r2SCAN on r2SCAN+rVV10 geometries gives a surface O atom (bonded to Si; accepting an H bond from N, accepting 2 H bonds from O; 0.1 Å below the adsorbate-free surface's top heavy atom) beside reacted Ta(NtBu)(NMe2)3 (turned into C10H29N4Ta (with H2 from the slab, on O)) on α-cristobalite SiO2(101) surface with 4.9 single silanol groups per nm² (surface coverage 0.61 nm⁻²) (remark: other products may be lower) a Bader charge of O (ground state) of -1.54 e and a Bader charge of O (with the core hole, counting its charge) of -0.86 e.

r2SCAN on r2SCAN+rVV10 geometries predicts that an O atom (bonded to H and C, and to Hf of the surface; donating an H bond to O) of intact adsorbed hexafluoroacetylacetone (enol) on a-HfO2 with OH coverage of 6.7 nm⁻² (surface coverage 0.84 nm⁻²) (remark: one small patch, and a learned potential made the glass; at best metastable, as a reacted form is lower; a bond of the surface opens) has a Bader charge of O (ground state) of -1.25 e, a Bader charge of O (with the core hole, counting its charge) of -0.82 e and an adsorbate's gain of Bader electrons with the core hole (which overstates the charge transfer) of 0.24.

r2SCAN on r2SCAN+rVV10 geometries predicts that a surface O atom (bonded to 2 H and Al; 0.1 Å below the adsorbate-free surface's top heavy atom) beside intact adsorbed MoF6 on a-Al2O3 with OH coverage of 7.2 nm⁻² (surface coverage 0.90 nm⁻²) (remark: one small patch, and a learned potential made the glass; the surface is metastable, as it has a lower form; includes a rearrangement of the slab; at best metastable, as a reacted form is lower; a bond of the surface opens) has a Bader charge of O (ground state) of -1.33 e and a Bader charge of O (with the core hole, counting its charge) of -0.99 e.